Q: What does ωB97M-V/SMD//B3LYP-D4 give for the aqueous cleavage of the Si-B bond of SiH2(OH)-BH3⁻ (a cluster model of boron-doped silicon) by HF2⁻ with NH4⁺ (3 further explicit waters, etchant at 1 mol/L, its parts already together, direct path with no adduct) (remark: this method missed its lab check; the change with temperature is unreliable)?
A: The Gibbs energy barrier at 80 °C (largest rise from the reactants or any minimum reached first) is 103.3 kJ/mol and the log10 of the Eyring rate per bond in s⁻¹ (80 °C, 1 mol/L of preassociated etchant) is -2.4.

Q: What does ωB97M-V/SMD//B3LYP-D4 give for the aqueous cleavage of the Hf-O bond of Hf(OH)F2-OHf(OH)3 (a cluster model of HfO2) by HF2⁻ (3 further explicit waters, etchant at 1 mol/L, a path on which the metal first binds the new group) (remark: this method missed its lab check; the change with temperature is unreliable; the metal has fewer neighbors than in many solids, so may react far more easily than its film; the metal may hold too few waters; ωB97M-V's barriers on metals are below measured ones; forms with a further bridge, which can be much lower, were left out)?
A: The Gibbs energy barrier at 80 °C (largest rise from the reactants or any minimum reached first) is 59.8 kJ/mol and the log10 of the Eyring rate per bond in s⁻¹ (80 °C, 1 mol/L of etchant) is 4.0.

Task: estimate the ωB97M-V/SMD//B3LYP-D4 result for H₃O⁺-mediated hydrolytic rupture of the Sn–N bond of the oxidized tin nitride surface model Sn(OH)₃-NHSn(OH)₃ in aqueous acid (3 further explicit waters, etchant at 1 mol/L, hydrolysis) (remark: this method missed its lab check; the change with temperature is unreliable; rough, as its top isn't a saddle; the metal has fewer neighbors than in many solids, so may react far more easily than its film; the metal may hold too few waters; ωB97M-V's barriers on metals are below measured ones; forms with a further bridge, which can be much lower, were left out).
Answer: Gibbs energy barrier at 80 °C (largest rise from the reactants or any minimum reached first) 68.0 kJ/mol, log10 of the Eyring rate per bond in s⁻¹ (80 °C, 1 mol/L of etchant) 2.8, Gibbs energy barrier at 160 °C (largest rise from the reactants or any minimum reached first) 69.8 kJ/mol and log10 of the Eyring rate per bond in s⁻¹ (160 °C, 1 mol/L of etchant) 4.5

Task: estimate the ωB97M-V/SMD//B3LYP-D4 result for aqueous-phase scission of the zirconium–oxygen bond in Zr(OH)₃-OZr(OH)₃ (a molecular model for ZrO₂) by HF (6 further explicit waters, etchant at 1 mol/L, a path on which the metal first binds the new group) (remark: this method missed its lab check; the change with temperature is unreliable; the vibrations don't confirm a saddle; the metal has fewer neighbors than in many solids, so may react far more easily than its film; the metal may hold too few waters; ωB97M-V's barriers on metals are below measured ones; forms with a further bridge, which can be much lower, were left out).
Answer: Gibbs energy barrier at 80 °C (largest rise from the reactants or any minimum reached first) 47.5 kJ/mol and log10 of the Eyring rate per bond in s⁻¹ (80 °C, 1 mol/L of etchant) 5.8

Task: estimate the ωB97M-V/SMD//B3LYP-D4 result for the aqueous cleavage of the Si-Ge bond of SiH2-Ge on an edge of a ten-atom cage cut from silicon and capped with H, as on a (100) face, with Si elsewhere (a cluster model of SiGe) by HF2⁻ (3 further explicit waters, etchant at 1 mol/L, associative path) (remark: this method missed its lab check; the change with temperature is unreliable; rough, as its top isn't a saddle; ωB97M-V's barriers for Ge and SiGe are far above those from measured etch rates).
Answer: Gibbs energy barrier at 80 °C (largest rise from the reactants or any minimum reached first) 79.5 kJ/mol and log10 of the Eyring rate per bond in s⁻¹ (80 °C, 1 mol/L of etchant) 1.1

Q: What does ωB97M-V/SMD//B3LYP-D4 give for the H₃O⁺-promoted hydrolysis of the Si–N bond of the Si3N4 model cluster Si(OH)₃-NHSiH₃ in water (4 further explicit waters, etchant at 1 mol/L, associative path) (remark: this method missed its lab check; the change with temperature is unreliable; ωB97M-V's Si-N barriers are far below those from measured etch rates)?
A: The Gibbs energy barrier at 80 °C (largest rise from the reactants or any minimum reached first) is 45.5 kJ/mol, the log10 of the Eyring rate per bond in s⁻¹ (80 °C, 1 mol/L of etchant) is 6.1, the Gibbs energy barrier at 160 °C (largest rise from the reactants or any minimum reached first) is 63.0 kJ/mol and the log10 of the Eyring rate per bond in s⁻¹ (160 °C, 1 mol/L of etchant) is 5.4.

Task: estimate the ωB97M-V/SMD//B3LYP-D4 result for aqueous-phase oxidation of the Si-Si bond of SiH₃-SiH₃ (Si cluster model) by HO₂⁻ (6 further explicit waters, etchant at 1 mol/L, multistep oxidation) (remark: this method missed its lab check; the change with temperature is unreliable).
Answer: Gibbs energy barrier at 80 °C (largest rise from the reactants or any minimum reached first) 72.1 kJ/mol and log10 of the Eyring rate per bond in s⁻¹ (80 °C, 1 mol/L of etchant) 2.2

Task: estimate the ωB97M-V/SMD//B3LYP-D4 result for the aqueous cleavage of the Zr-N bond of ZrF3-NHZr(OH)3 (a cluster model of the oxidised surface of a nitride of Zr) by HF2⁻ (3 further explicit waters, etchant at 1 mol/L, a path on which the metal first binds the new group) (remark: this method missed its lab check; the change with temperature is unreliable; the metal has fewer neighbors than in many solids, so may react far more easily than its film; the metal may hold too few waters; ωB97M-V's barriers on metals are below measured ones; forms with a further bridge, which can be much lower, were left out).
Answer: Gibbs energy barrier at 80 °C (largest rise from the reactants or any minimum reached first) 60.5 kJ/mol and log10 of the Eyring rate per bond in s⁻¹ (80 °C, 1 mol/L of etchant) 3.9

Q: What does ωB97M-V/SMD//B3LYP-D4 give for the aqueous cleavage of the In-O bond of In(OH)2(H2O)-OGa(OH)2(H2O) (a cluster model of an oxide of In, Ga, Zn or Sn, such as IGZO or ITO) by oxalic acid (3 further explicit waters, etchant at 1 mol/L, a path on which the metal first binds the new group) (remark: this method missed its lab check; the change with temperature is unreliable; the metal has fewer neighbors than in many solids, so may react far more easily than its film; the metal may hold too few waters; ωB97M-V's barriers on metals are below measured ones; forms with a further bridge, which can be much lower, were left out)?
A: The Gibbs energy barrier at 80 °C (largest rise from the reactants or any minimum reached first) is 60.3 kJ/mol and the log10 of the Eyring rate per bond in s⁻¹ (80 °C, 1 mol/L of etchant) is 4.0.

Task: estimate the ωB97M-V/SMD//B3LYP-D4 result for F⁻-mediated scission of the Si-Si σ bond in SiF₃-SiF₃ in water (cluster model of silicon) (3 further explicit waters, etchant at 1 mol/L, associative path) (remark: this method missed its lab check; the change with temperature is unreliable).
Answer: Gibbs energy barrier at 80 °C (largest rise from the reactants or any minimum reached first) 43.8 kJ/mol and log10 of the Eyring rate per bond in s⁻¹ (80 °C, 1 mol/L of etchant) 6.4

Q: What does ωB97M-V/SMD//B3LYP-D4 give for the aqueous cleavage of the Ge-O bond of Ge(OH)3-OGe(OH)3 (a cluster model of GeO2) by oxalic acid (3 further explicit waters, etchant at 1 mol/L, associative path) (remark: this method missed its lab check; the change with temperature is unreliable)?
A: The Gibbs energy barrier at 80 °C (largest rise from the reactants or any minimum reached first) is 67.8 kJ/mol and the log10 of the Eyring rate per bond in s⁻¹ (80 °C, 1 mol/L of etchant) is 2.8.

Task: estimate the ωB97M-V/SMD//B3LYP-D4 result for the aqueous cleavage of the Si-O bond of SiF-O at a corner of the prism Si6O9, on the edge between its two triangles, whose other corners bear H (a cluster model of SiO2) by water (3 further explicit waters, in pure water, associative path) (remark: this method missed its lab check; the change with temperature is unreliable).
Answer: Gibbs energy barrier at 80 °C (largest rise from the reactants or any minimum reached first) 69.8 kJ/mol, log10 of the Eyring rate per bond in s⁻¹ (80 °C, in pure water) 2.5, Gibbs energy barrier at 160 °C (largest rise from the reactants or any minimum reached first) 84.1 kJ/mol and log10 of the Eyring rate per bond in s⁻¹ (160 °C, in pure water) 2.8